{"formula": "Pb8Cd2S5Te5", "sg": "Cm", "case": "+2% uniaxial strain along [100]", "xc": "PBE", "electron band mass [m0]": 0.28}
{"formula": "Sc2YInO6", "sg": "R3", "case": "+1% biaxial strain in the (0001) plane", "xc": "r2SCAN", "electron band mass [m0]": 0.53}
{"formula": "CuP2SbSe6", "sg": "P-31c", "case": "+1.6% biaxial strain in the (11-20) plane", "xc": "PBE+D3(BJ)", "electron band mass [m0]": 0.14}
{"formula": "Sn3SiO8", "sg": "R-3", "case": "+2.4% biaxial strain in the (0001) plane", "xc": "mBJ", "electron band mass [m0]": 0.23}
{"formula": "Cs2In2Br3F3", "sg": "R3m", "case": "+3.6% biaxial strain in the (0001) plane", "xc": "LDA", "electron band mass [m0]": 0.68}
{"formula": "ScAlO3", "sg": "R3m", "case": "-2% uniaxial strain along [11-20]", "xc": "rev-vdW-DF2", "remark": "doubtful", "electron band mass [m0]": 1.61}
{"formula": "LaLuAl2O6", "sg": "I-42m", "case": "at 3 GPa", "xc": "PBE", "electron band mass [m0]": 0.73}
{"formula": "tetragonal WO3", "sg": "P4/nmm", "case": "+2.25% uniaxial strain along [001]", "xc": "PW91", "remark": "doubtful", "electron band mass [m0]": 0.26, "measured": "unstrained WO3 (P21/c): electron mass 0.9 m_e (298 K, approximate value)"}
{"formula": "GeC5", "sg": "P3m1", "case": "-1.2% biaxial strain in the (0001) plane", "xc": "PBEsol", "electron band mass [m0]": 0.44}
{"formula": "HfSn2GeO8", "sg": "Cmm2", "case": "+3% uniaxial strain along [100], other dimensions held", "xc": "r2SCAN", "electron band mass [m0]": 0.29}
{"formula": "Li2TaNbO6", "sg": "R3", "case": "+3% uniaxial strain along [1-100]", "xc": "PBEsol", "electron band mass [m0]": 0.91}
{"formula": "ScGaSi2O7", "sg": "C2", "xc": "PBEsol", "electron band mass [m0]": 0.63}
{"formula": "tetragonal GeS2", "sg": "I-42d", "case": "-1.5% biaxial strain in the (110) plane, other dimensions held", "xc": "PBE+D3(BJ)", "electron band mass [m0]": 0.65}
{"formula": "CdZnC4N4S4", "sg": "I-4", "xc": "PBEsol", "electron band mass [m0]": 2.48}
{"formula": "ZnCdC2O6", "sg": "R-3", "xc": "PBE", "electron band mass [m0]": 0.66}
{"formula": "rock-salt GaN", "sg": "Fm-3m", "xc": "PW91", "electron band mass [m0]": 0.22, "measured": "GaN (wurtzite, P63mc): electron mass 0.2 m_e (300 K)"}